First-principles data

Formula	Space group	Method	Remark	ΔE_f [eV/atom]
PdPt₂Si₂	P4/mbm	DFT (r2SCAN)	-	-0.50
Fe2CuAl3	P4/mmm	DFT (LDA)	doubtful: it includes the strain energy of another functional's geometry	-0.36
RuB	I4₁md	rMS-RPBEl	doubtful: it includes the strain energy of another functional's geometry	-0.25
Ga7N3Sb4	R3	rMS-RPBEl	doubtful: it includes the strain energy of another functional's geometry	0.09
Hf2WTiC4	R3m	OFR2	doubtful: it includes the strain energy of another functional's geometry	-0.83
Ba₃MoO₆	C2/m	DFT (PBEsol)	-	-2.64
TlCrVI₆	P312	MACE-MPA-0 (machine-learned potential)	-	-0.65
Fr₂HgF₂Cl₂	I4/mmm	r2SCAN+rVV10+SOC	doubtful: it includes the strain energy of another functional's geometry	-2.07
Ti₉InGa₂N₃	P-3m1	DFT (r2SCAN)	-	-1.04
MgZnSSe	Cm	PET-OMAD-S (machine-learned potential)	-	-1.02
Zr₈Sn₃SiGe₄	Cm	DFT (r2SCAN)	-	-0.72
Ca₂Ga₆SiGe	Amm2	DFT (r2SCAN)	-	-0.32